| compound | theory | remark | k_min(300 K) in the Cahill-Pohl model [W/m-K] | high-temperature k_min from the Cahill model [W/m-K] | longitudinal acoustic velocity [km/s] | shear wave speed [km/s] |
|---|---|---|---|---|---|---|
| melt-quenched amorphous C47H7Si46 (density 2.672 g/cm³) | r2SCAN+rVV10 | a learned potential made the glass | 1.6 | 2.5 | 10.1 | 6.39 |
| melt-quenched amorphous Ga24As34Se42 (at.%) | r2SCAN+rVV10 | a learned potential made the glass; its conductivities tend to be high | 0.38 | 0.39 | 2.93 | 1.65 |